formula	symmetry	case	theory	remark	energy of formation [eV per atom]
PtPdSi4	R-3m, #166	-	LDA	-	-0.38
La2Mn2CGa2	C2/m, #12	-	PET-OMat-S (machine-learned potential)	-	-0.35
K2PbHfSe4	P2/m	-	PBEsol	-	-1.12
Ba6Bi3N2	I4/mmm, #139	-	PBEsol	-	-0.67
Cd3SnHgSe5	R3m, #160	-	PET-OMat-S (machine-learned potential)	-	-0.38
Ti2OF5	Imm2, #44	-	PBEsol	-	-3.33
B7Bi3As2Sb2	R3m, #160	-	WC	doubtful: it includes the strain energy of another functional's geometry	0.51
MgAg2GeSe4	P1, #1	-	PBEsol	-	-0.41
CsRb3Cu2Sn2	Pm, #6	-	LDA	-	0.01
ZrTaCoNi3	Cm, #8	ordered, space group Cm, 42% unlike pairs	PBEsol	-	-0.31
Ba2InSbO6	P4/mmm, #123	-	r²SCAN	-	-2.39
CoC4N2H4I2	Cmmm, #65	-	HSE06	doubtful: it includes the strain energy of another functional's geometry	-0.13
BaCaZn2	R3m, #160	-	r2SCAN+SOC	-	-0.19
Zn7S3SeTe3	R3m, #160	-	PBEsol	-	-0.33
NiWS4	P2/c, #13	-	PBEsol	-	-0.43
La9Rh2Sn3	P-3m1, #164	-	PET-OMat-S (machine-learned potential)	-	-0.52